{"formula": "amorphous indium gallium zinc oxide with an atomic ratio of In:Ga:Zn = 3:1:2", "case": "In atom (with a share of the trapped electrons; neighbours O at 2.13, 2.14, 2.19 and 2.24 Å; nearest metal In at 2.78 Å; 2.05 Å from the defect) at an O vacancy (charge 0; the missing O was bonded to 3 In and 1 Ga; nearest metals In at 1.9 Å, In at 2.1 Å, In at 2.3 Å, Ga at 2.9 Å and Zn at 3.3 Å)", "xc": "r2SCAN", "remark": "a learned potential made the glass", "defect-induced increase in the s-electron population of the atom's sphere": 0.08}
{"formula": "amorphous In-Zn oxide (In:Zn = 1:2)", "case": "In atom (with a share of the trapped electrons; neighbours O at 2.18, 2.21, 2.22 and 2.35 Å; nearest metal Zn at 2.65 Å; 1.7 Å from the defect) at an O vacancy (charge 0; the missing O was bonded to 2 In and 2 Zn; nearest metals In at 1.7 Å, Zn at 2.1 Å, Zn at 2.4 Å, In at 2.6 Å and Zn at 3.2 Å)", "xc": "r2SCAN", "remark": "a learned potential made the glass; it may ionize in a larger cell", "defect-induced increase in the s-electron population of the atom's sphere": 0.14}
{"formula": "amorphous In-Ga-Zn oxide (In:Ga:Zn = 1:1:4)", "case": "In atom (with a share of the trapped electrons; neighbours O at 2.08 and 2.13 Å; nearest metal Zn at 2.86 Å; 3.28 Å from the defect) at interstitial H (charge -1; as a hydroxyl; nearest metals Ga at 2.5 Å, Zn at 2.6 Å, Zn at 2.6 Å, Zn at 2.9 Å and Ga at 2.9 Å)", "xc": "r2SCAN", "remark": "a learned potential made the glass; it may ionize in a larger cell; metals trap two of the electrons, and in HSE06 such forms are almost never as stable as charge +1", "defect-induced increase in the s-electron population of the atom's sphere": 0.28}
{"formula": "amorphous Ga-Zn-O with Ga:Zn = 5:1", "case": "Zn atom (with a share of the trapped electrons; neighbours O at 2.00, 2.08 and 2.18 Å; nearest metal Ga at 2.51 Å; 2.6 Å from the defect) at interstitial H (charge -1; as a hydroxyl; nearest metals Ga at 2.4 Å, Ga at 2.6 Å, Zn at 2.6 Å, Ga at 2.7 Å and Zn at 2.9 Å)", "xc": "r2SCAN", "remark": "a learned potential made the glass; metals trap two of the electrons; includes a lasting rearrangement of the glass", "defect-induced increase in the s-electron population of the atom's sphere": 0.07}
{"formula": "amorphous In-Ga-O with In:Ga = 1:2", "case": "In atom (with a share of the trapped electrons; neighbours O at 2.11, 2.23, 2.27 and 2.30 Å; nearest metal In at 2.82 Å; 4.13 Å from the defect) at interstitial H (charge -1; as a hydroxyl; nearest metals Ga at 2.5 Å, Ga at 2.6 Å, In at 2.7 Å, In at 3.2 Å and Ga at 3.2 Å)", "xc": "r2SCAN", "remark": "a learned potential made the glass; metals trap two of the electrons, and in HSE06 such forms are almost never as stable as charge +1", "defect-induced increase in the s-electron population of the atom's sphere": 0.15}
{"formula": "amorphous In-Zn oxide (In:Zn = 2:1)", "case": "In atom (with a share of the trapped electrons; neighbours O at 2.14, 2.15, 2.18 and 2.39 Å; nearest metal In at 2.98 Å; 2.41 Å from the defect) at interstitial H (charge -1; as a hydroxyl; nearest metals In at 2.4 Å, In at 2.5 Å, Zn at 2.6 Å, In at 2.7 Å and In at 2.8 Å)", "xc": "r2SCAN", "remark": "a learned potential made the glass; it may ionize in a larger cell; metals trap two of the electrons, and in HSE06 such forms are almost never as stable as charge +1; includes a lasting rearrangement of the glass", "defect-induced increase in the s-electron population of the atom's sphere": 0.11}
{"formula": "amorphous Ga-Zn-O with Ga:Zn = 2:1", "case": "Zn atom (with a share of the trapped electrons; neighbours O at 1.90, 2.01 and 2.46 Å; nearest metal Ga at 2.36 Å; 2.55 Å from the defect) at interstitial H (charge -1; as a hydroxyl; nearest metals Ga at 2.4 Å, Zn at 2.5 Å, Zn at 2.6 Å, Zn at 2.6 Å and Ga at 2.7 Å)", "xc": "r2SCAN", "remark": "a learned potential made the glass; metals trap two of the electrons; includes a lasting rearrangement of the glass", "defect-induced increase in the s-electron population of the atom's sphere": 0.10}
{"formula": "amorphous indium gallium zinc oxide with an atomic ratio of In:Ga:Zn = 5:1:6", "case": "Zn atom (with a share of the trapped electrons; neighbours O at 1.95, 1.96 and 2.05 Å; nearest metal Ga at 2.65 Å; 1.91 Å from the defect) at an O vacancy holding one H (charge -1; as H on metal; the missing O was bonded to 1 In, 1 Ga and 2 Zn; nearest metals Ga at 1.5 Å, Zn at 1.9 Å, In at 2.0 Å, Zn at 2.7 Å and Zn at 2.8 Å)", "xc": "r2SCAN", "remark": "a learned potential made the glass; it may ionize in a larger cell; metals trap two of the electrons, and in HSE06 such forms are almost never as stable as charge +1", "defect-induced increase in the s-electron population of the atom's sphere": 0.04}